Comparing methods with experiment: cohesive energy

### rock-salt TiC
| source | value | notes |
|---|---|---|
| PBE | 7.4 eV/atom | calculated |
| r²SCAN+rVV10 | 7.33 eV/atom | calculated |
| r2SCAN | 7.13 eV/atom | calculated |
| expt. | 328 kcal/mol, or 7.11 eV per atom | - |
| expt. | 7.33 eV per atom | NaCl type |
| expt. | 7.1 eV per atom | cubic, atomization energy from thermochemical data at 298 K |
| expt. | 7.07 eV per atom | NaCl-type |

### TeO2 (P41212)
| source | value | notes |
|---|---|---|
| r²SCAN+rVV10 | 3.84 eV/atom | calculated |
| r2SCAN | 3.71 eV/atom | calculated |
| expt. | 3.57 eV per atom | heats of formation |

### NiS (R3m)
| source | value | notes |
|---|---|---|
| r2SCAN | 4.15 eV/atom | calculated |
| expt. | 4.12 eV per atom | millerite |

### delta-Y2S3
| source | value | notes |
|---|---|---|
| r²SCAN+rVV10 | 6 eV/atom | calculated |
| diffusion Monte Carlo on cohesion (with LDA's fixed nodes) | 5.95 eV/atom | calculated |
| r2SCAN | 5.82 eV/atom | calculated |
| expt. | 5.91 eV per atom | heats of formation |

### rutile OsO2
| source | value | notes |
|---|---|---|
| PBE | 5.78 eV/atom | calculated |
| r2SCAN | 5.65 eV/atom | calculated |
| RPA, on the r²SCAN structure | 5.47 eV/atom | calculated |
| expt. | 5.47 eV per atom | heats of formation |

### Ta (Im-3m)
| source | value | notes |
|---|---|---|
| PBE | 8.13 eV/atom | calculated |
| r2SCAN | 7.96 eV/atom | calculated |
| r²SCAN+rVV10 | 8.34 eV/atom | calculated |
| expt. | 781 kJ/mol, or 8.09 eV per atom | 0 K |
| expt. | 185 kcal/mol, or 8.02 eV per atom | heat of atomization |

### NaH (Fm-3m)
| source | value | notes |
|---|---|---|
| PBE | 1.87 eV/atom | calculated |
| r2SCAN | 1.99 eV/atom | calculated |
| r²SCAN+rVV10 | 2.03 eV/atom | calculated |
| expt. | 91.8 kcal/mol, or 1.99 eV per atom | 298 K |
| expt. | 1.98 eV per atom | - |

### ScCl3 (R-3)
| source | value | notes |
|---|---|---|
| r2SCAN | 4.4 eV/atom | calculated |
| diffusion Monte Carlo, on the r²SCAN+rVV10 structure | 4.37 eV/atom | calculated |
| AFQMC, on the r²SCAN+rVV10 structure | 4.44 eV/atom | calculated |
| expt. | 4.45 eV per atom | heats of formation |

### HgO (Pnma)
| source | value | notes |
|---|---|---|
| PBE | 1.96 eV/atom | calculated |
| expt. | 401.32 kJ/mol, or 2.0797 eV per atom | 298 K |
| expt. | 400 kJ/mol, or 2.07 eV per atom | heats of formation |
| expt. | 2.0619 eV per atom | rhombic, 0 K |

### Cr3C2 (Pnma)
| source | value | notes |
|---|---|---|
| PBE | 5.73 eV/atom | calculated |
| r2SCAN | 5.14 eV/atom | calculated |
| RPA, on the r²SCAN structure | 5.13 eV/atom | calculated |
| expt. | 5.59 eV per atom | from measured formation heat and elemental cohesive energies |
| expt. | 5.67 eV per atom | orthorhombic, atomization energy from thermochemical data at 298 K |

### cubic LiI
| source | value | notes |
|---|---|---|
| r2SCAN | 2.78 eV/atom | calculated |
| PBE | 2.66 eV/atom | calculated |
| diffusion Monte Carlo on cohesion (with LDA's fixed nodes) | 2.89 eV/atom | calculated |
| expt. | 2.77 eV per atom | NaCl structure |

### cubic BaF2 (Fm-3m)
| source | value | notes |
|---|---|---|
| r2SCAN | 5.45 eV/atom | calculated |
| RPA, on the r²SCAN structure | 5.21 eV/atom | calculated |
| AFQMC, on the r²SCAN structure | 5.36 eV/atom | calculated |
| expt. | 5.297 eV per atom | - |
| expt. | 366.7 kcal/mol, or 5.301 eV per atom | - |
| expt. | 5.31 eV per atom | heats of formation |
| expt. | 5.29 eV per atom | fluorite |

### rock-salt YSb
| source | value | notes |
|---|---|---|
| PBE | 4.62 eV/atom | calculated |
| the RPA on formation and cohesion (on PBEsol's orbitals) | 4.7 eV/atom | calculated |
| the RPA on formation and cohesion (on PBE's orbitals) | 4.72 eV/atom | calculated |
| expt. | 911 kJ/mol, or 4.72 eV per atom | heats of formation |

### cotunnite-type PbBr2 (Pnma)
| source | value | notes |
|---|---|---|
| diffusion Monte Carlo, on the r²SCAN+rVV10 structure | 3.07 eV/atom | calculated |
| r²SCAN+rVV10 | 3.08 eV/atom | calculated |
| r2SCAN | 2.89 eV/atom | calculated |
| expt. | 167.6 kcal/mol, or 2.423 eV per atom | 298 K |
| expt. | 166.3 kcal/mol, or 2.404 eV per atom | - |

### rock-salt LaSb
| source | value | notes |
|---|---|---|
| r2SCAN | 4.77 eV/atom | calculated |
| PBE | 4.74 eV/atom | calculated |
| r²SCAN+rVV10 | 5.03 eV/atom | calculated |
| expt. | 913 kJ/mol, or 4.73 eV per atom | heats of formation |

### 1T-PtS2 (P-3m1)
| source | value | notes |
|---|---|---|
| r2SCAN | 4.31 eV/atom | calculated |
| AFQMC, on the r²SCAN+rVV10 structure | 4.38 eV/atom | calculated |
| RPA, on the r²SCAN+rVV10 structure | 4.05 eV/atom | calculated |
| expt. | 4.25 eV per atom | heats of formation |